Formula & Space group & System & Theory & Result \\
\hline
In3GaN4 & Pmn21 & (210) surface & r2SCAN+rVV10 & IP 5.37 eV \\
Sc$_3$TaC$_3$O & R3m & - & Meep, on r2SCAN & wire-grid extinction ratio (ER) at λ = 248 nm 40.0 dB; WGP transmittance at 248 nm 43 % \\
CaScTa2O3N3 & R3 & - & HSE06 & total (electronic + ionic) dielectric constant 64.9 \\
LaSeS & P4bm & (1 1 0)-oriented surface & r2SCAN & surface energy σ 0.54 J/m² \\
Mo$_2$Tc & I4/mmm & (2 1 1)-oriented surface & r2SCAN+rVV10 & surface energy σ 3.50 J/m² \\
2H-AuAlO2 & P63/mmc & - & r2SCAN & bulk modulus K 195 GPa \\
aluminium chloride & I4$_1$32 & (1 1 0)-oriented surface & r2SCAN & surface energy σ 0.10 J/m² \\
Li$_4$Cu$_2$NbVS$_8$ & P-4m2 & (1 0 0)-oriented surface & r2SCAN & surface energy σ 0.33 J/m² \\